DFT results

Ru-site Ni at the [1-10] symmetric tilt Σ3 (112) grain boundary in CsCl-type RuAl (0.87 nm² per solute atom) was studied in RPBE (remark: not checked against measurements), where its minimum segregation energy over all sites, relative to a substitutional site in bulk RuAl (negative if bound) equals -0.01 eV.